Compound & Case & Theory & Zn-Zn internuclear distance [angstrom] & d$_{min}$(Zn–Br) [angstrom] \\
\hline
gaseous [ZnBr2]2 & name: zinc dibromide dimer & ωB97X-D3(BJ) & 3.175 & 2.247 \\